Simulation summary

At the ωB97M-V/C-PCM//B3LYP-D4 level, the splitting of Zn(OH)(H2O)2-OGa(OH)2(H2O) at the Zn-O linkage by aqueous HF etchant (cluster model for IGZO, ITO and other In, Ga, Zn or Sn oxides) (3 additional explicit water molecules, 1 M etchant, pathway in which the metal first binds the incoming group) (remark: this method missed its lab check; includes the metal's uptake of water; the metal may hold too few waters; forms with a further bridge, which can be much lower, were left out) shows a Gibbs energy of the reactant complex relative to the separated reactants (25 °C) of -24.4 kJ/mol, a Gibbs energy of the first transition state relative to the separated reactants (Zn-F forms, 25 °C) of -11.4 kJ/mol, a Gibbs energy of the intermediate relative to the separated reactants (with the bond whole and a new group other than water on the metal, 25 °C) of -36.1 kJ/mol, a Gibbs energy of the second transition state relative to the separated reactants (Zn-O breaks, 25 °C) of -17.2 kJ/mol and a Gibbs energy of the product complex relative to the separated reactants (25 °C) of -25.5 kJ/mol.
At the ωB97M-V/SMD//B3LYP-D4 level, neutral Ge–S bond hydrolysis in GeH2(OH)–SGeH3 (GeS2 cluster model) in water (associative pathway in pure water, 3 extra explicit H2O) (remark: this method missed its lab check) shows a Gibbs energy of the reactant complex relative to the separated reactants (25 °C) of 17.9 kJ/mol, a Gibbs energy of the first transition state relative to the separated reactants (Ge-O forms and 3 H transfers, 25 °C) of 94.2 kJ/mol, a Gibbs energy of the intermediate relative to the separated reactants (adduct, 25 °C) of 91.3 kJ/mol and a Gibbs energy of the product complex relative to the separated reactants (25 °C) of 38.4 kJ/mol.
At the r²SCAN-D4/SMD//B3LYP-D4 level, the aqueous cleavage of the Si-O bond of Si(CH3)3-OSi(OH)3 (a cluster model of a silylated oxide or low-k film) by HF (3 further explicit waters, etchant at 1 mol/L, associative path) (remark: this method missed its lab check) shows a Gibbs energy of the reactant complex relative to the separated reactants (25 °C) of 15.1 kJ/mol, a Gibbs energy of the intermediate relative to the separated reactants (adduct, 25 °C) of 110.3 kJ/mol and a Gibbs energy of the product complex relative to the separated reactants (25 °C) of 11.9 kJ/mol.
At the ωB97M-V/SMD//B3LYP-D4 level, Si–C bond cleavage in the SiC or SiCO cluster model Si(OH)3-CH2SiH3 by OH⁻ in aqueous solution (extra explicit waters: 4, etchant: 1 M, mechanism: associative) (remark: this method missed its lab check) shows a Gibbs energy of the reactant complex relative to the separated reactants (25 °C) of -14.1 kJ/mol, a Gibbs energy of the first transition state relative to the separated reactants (Si-O forms and H transfer, 25 °C) of 48.8 kJ/mol, a Gibbs energy of the intermediate relative to the separated reactants (adduct, 25 °C) of 26.7 kJ/mol, a Gibbs energy of the second transition state relative to the separated reactants (Si-C breaks and H transfer, 25 °C) of 90.4 kJ/mol and a Gibbs energy of the product complex relative to the separated reactants (25 °C) of -87.5 kJ/mol.
According to ωB97M-V/SMD//B3LYP-D4, F⁻-induced Ge–O bond scission in the GeO2 model cluster GeCl2(OH)-OGeH3 in water (extra explicit waters: 3, etchant: 1 M, mechanism: associative) (remark: this method missed its lab check) has a Gibbs energy of the reactant complex relative to the separated reactants (25 °C) of 18.4 kJ/mol, a Gibbs energy of the first transition state relative to the separated reactants (Ge-F forms, 25 °C) of 25.4 kJ/mol, a Gibbs energy of the first intermediate relative to the separated reactants (adduct, 25 °C) of -8.3 kJ/mol, a Gibbs energy of the second transition state relative to the separated reactants (Ge-O forms, 25 °C) of 8.4 kJ/mol, a Gibbs energy of the second intermediate relative to the separated reactants (adduct, 25 °C) of 2.1 kJ/mol and a Gibbs energy of the third transition state relative to the separated reactants (3 H transfers, 25 °C) of 31.6 kJ/mol.
According to PBE0-D3(BJ)/SMD//B3LYP-D4, aqueous-phase Si–O bond scission by H2O in the SiF3–OB(OH)2 cluster model of borosilicate glass (associative pathway in pure water, 3 extra explicit H2O) (remark: this method missed its lab check) has a Gibbs energy of the reactant complex relative to the separated reactants (25 °C) of 8.1 kJ/mol, a Gibbs energy of the first transition state relative to the separated reactants (Si-O forms, 25 °C) of 31.7 kJ/mol, a Gibbs energy of the first intermediate relative to the separated reactants (adduct, 25 °C) of 7.5 kJ/mol, a Gibbs energy of the second intermediate relative to the separated reactants (adduct, 25 °C) of 2.1 kJ/mol, a Gibbs energy of the third transition state relative to the separated reactants (H transfer, 25 °C) of 18.5 kJ/mol and a Gibbs energy of the third intermediate relative to the separated reactants (adduct, 25 °C) of 20.1 kJ/mol.
According to PBE0-D3(BJ)/SMD//B3LYP-D4, the aqueous cleavage of the Si-C bond of Si(OH)3-CH=CH2 (a cluster model of a low-k film, as made or after a plasma) by HF2⁻ (extra explicit waters: 3, etchant: 1 M, mechanism: associative) (remark: this method missed its lab check) has a Gibbs energy of the reactant complex relative to the separated reactants (25 °C) of 6.7 kJ/mol, a Gibbs energy of the first transition state relative to the separated reactants (Si-F forms, 25 °C) of 60.5 kJ/mol, a Gibbs energy of the intermediate relative to the separated reactants (adduct, 25 °C) of 37.3 kJ/mol, a Gibbs energy of the second transition state relative to the separated reactants (Si-C breaks and H transfer, 25 °C) of 119.7 kJ/mol and a Gibbs energy of the product complex relative to the separated reactants (25 °C) of -88.7 kJ/mol.
According to LC-ωPBE-D3(BJ)/SMD//B3LYP-D4, neutral Ti–O bond hydrolysis in TiF3–OTi(OH)3 (TiO2 cluster model) in water (hydrolysis in pure water, 3 additional explicit water molecules) (remark: this method missed its lab check; includes the metal's uptake of water; the metal may hold too few waters; forms with a further bridge, which can be much lower, were left out) has a Gibbs energy of the reactant complex relative to the separated reactants (25 °C) of -31.9 kJ/mol, a Gibbs energy of the transition state relative to the separated reactants (Ti-O breaks, 25 °C) of 20.5 kJ/mol and a Gibbs energy of the product complex relative to the separated reactants (25 °C) of 9.4 kJ/mol.
At the LC-ωPBE-D3(BJ)/SMD//B3LYP-D4 level, hydrolytic silicon–silicon bond rupture facilitated by ethane-1,2-diamine in a SiH(SiH3)2-SiH3 cluster representing silicon in aqueous medium (extra explicit waters: 3, etchant: 1 M, mechanism: associative) (remark: this method missed its lab check) shows a Gibbs energy of the reactant complex relative to the separated reactants (25 °C) of 20.8 kJ/mol, a Gibbs energy of the first transition state relative to the separated reactants (Si-O forms, 25 °C) of 72.1 kJ/mol, a Gibbs energy of the first intermediate relative to the separated reactants (adduct, 25 °C) of 61.3 kJ/mol, a Gibbs energy of the second transition state relative to the separated reactants (Si-Si breaks and H transfer, 25 °C) of 84.9 kJ/mol, a Gibbs energy of the second intermediate relative to the separated reactants (with the bond broken and a new group on the center, 25 °C) of 80.2 kJ/mol and a Gibbs energy of the third transition state relative to the separated reactants (H transfer, 25 °C) of 87.6 kJ/mol.
According to LC-ωPBE-D3(BJ)/SMD//B3LYP-D4, the aqueous cleavage of the Si-O bond of SiH3-OH by HF2⁻ (3 further explicit waters, etchant at 1 mol/L, associative path) (remark: this method missed its lab check) has a Gibbs energy of the reactant complex relative to the separated reactants (25 °C) of 20.7 kJ/mol, a Gibbs energy of the first transition state relative to the separated reactants (Si-F forms and 2 H transfers, 25 °C) of 61.5 kJ/mol, a Gibbs energy of the first intermediate relative to the separated reactants (adduct, 25 °C) of 29.5 kJ/mol, a Gibbs energy of the second transition state relative to the separated reactants (2 H transfers, 25 °C) of 35.4 kJ/mol, a Gibbs energy of the second intermediate relative to the separated reactants (adduct, 25 °C) of 16.2 kJ/mol and a Gibbs energy of the product complex relative to the separated reactants (25 °C) of -4.6 kJ/mol.
According to LC-ωPBE-D3(BJ)/SMD//B3LYP-D4, the aqueous cleavage of the Si-C bond of Si(OH)3-CH3 (a cluster model of a low-k organosilicate) by water (helped by NH3) (3 further explicit waters, etchant at 1 mol/L, associative path) (remark: this method missed its lab check) has a Gibbs energy of the reactant complex relative to the separated reactants (25 °C) of 15.0 kJ/mol, a Gibbs energy of the first transition state relative to the separated reactants (Si-O forms and H transfer, 25 °C) of 67.6 kJ/mol, a Gibbs energy of the intermediate relative to the separated reactants (adduct, 25 °C) of 68.8 kJ/mol, a Gibbs energy of the second transition state relative to the separated reactants (Si-C breaks and H transfer, 25 °C) of 172.9 kJ/mol and a Gibbs energy of the product complex relative to the separated reactants (25 °C) of -69.1 kJ/mol.
At the LC-ωPBE-D3(BJ)/SMD//B3LYP-D4 level, F⁻-mediated aqueous Si–N bond hydrolysis in the SiF3-N(SiH3)2 cluster model of SiN_x (extra explicit waters: 3, etchant: 1 M, mechanism: associative) (remark: this method missed its lab check) shows a Gibbs energy of the reactant complex relative to the separated reactants (25 °C) of 40.9 kJ/mol, a Gibbs energy of the first intermediate relative to the separated reactants (adduct, 25 °C) of -27.3 kJ/mol, a Gibbs energy of the second transition state relative to the separated reactants (Si-O forms, 25 °C) of -6.6 kJ/mol, a Gibbs energy of the second intermediate relative to the separated reactants (adduct, 25 °C) of -14.8 kJ/mol, a Gibbs energy of the third intermediate relative to the separated reactants (adduct, 25 °C) of 24.9 kJ/mol and a Gibbs energy of the fourth transition state relative to the separated reactants (Si-F breaks and H transfer, 25 °C) of 35.2 kJ/mol.
According to LC-ωPBE-D3(BJ)/SMD//B3LYP-D4, the cleavage of the Si–N bond of the silicon nitride cluster model Si(NH2)3-N(SiH3)2 by HCl in aqueous solution (explicit solvation by 3 extra waters, 1 molar etchant in preassociated form, direct channel, not via an adduct) (remark: this method missed its lab check) has a Gibbs energy of the reactant complex relative to the separated reactants (25 °C) of -29.9 kJ/mol, a Gibbs energy of the transition state relative to the separated reactants (Si-Cl forms and Si-N breaks, 25 °C) of 54.8 kJ/mol and a Gibbs energy of the product complex relative to the separated reactants (25 °C) of -40.6 kJ/mol.
According to DLPNO-CCSD(T)/CBS//B3LYP-D4 plus ωB97M-V/SMD solvation, Si(CH3)(OH)2–OH + HF·H3O⁺ (aqueous Si–O cleavage, low-k OSG cluster model) (associative reaction path, 1 M etchant as a preformed complex, 3 added explicit waters) (remark: this method missed its lab check) has a Gibbs energy of the reactant complex relative to the separated reactants (25 °C) of 25.4 kJ/mol, a Gibbs energy of the first transition state relative to the separated reactants (Si-F forms and 3 H transfers, 25 °C) of 73.6 kJ/mol, a Gibbs energy of the first intermediate relative to the separated reactants (adduct, 25 °C) of 20.5 kJ/mol, a Gibbs energy of the second intermediate relative to the separated reactants (adduct, 25 °C) of 20.1 kJ/mol and a Gibbs energy of the product complex relative to the separated reactants (25 °C) of -11.6 kJ/mol.
According to r²SCAN-D4/SMD//B3LYP-D4, neutral Ga–P bond hydrolysis in Ga(OH)2(H2O)–PH2 (GaP cluster model) in water (hydrolysis in pure water, 6 additional explicit water molecules) (remark: this method missed its lab check; includes the metal's uptake of water; the metal may hold too few waters) has a Gibbs energy of the reactant complex relative to the separated reactants (25 °C) of -23.2 kJ/mol, a Gibbs energy of the first transition state relative to the separated reactants (2 H transfers, 25 °C) of 28.2 kJ/mol, a Gibbs energy of the intermediate relative to the separated reactants (with the bond whole and no new group other than water on the metal, 25 °C) of 8.2 kJ/mol and a Gibbs energy of the product complex relative to the separated reactants (25 °C) of -25.5 kJ/mol.
According to PBE0-D3(BJ)/SMD//B3LYP-D4, the aqueous oxidation of the Si-H bond of Si(SiH3)(PH2)(OH)-H (a cluster model of silicon with phosphorus) by H2O2 (3 extra explicit H2O, [etchant] = 1 M, multistep oxidation pathway) (remark: this method missed its lab check) has a Gibbs energy of the reactant complex relative to the separated reactants (25 °C) of 15.3 kJ/mol, a Gibbs energy of the intermediate relative to the separated reactants (adduct, 25 °C) of 72.1 kJ/mol, a Gibbs energy of the second transition state relative to the separated reactants (H-O forms, Si-H breaks, O-O breaks and H transfer, 25 °C) of 99.2 kJ/mol and a Gibbs energy of the product complex relative to the separated reactants (25 °C) of -423.7 kJ/mol.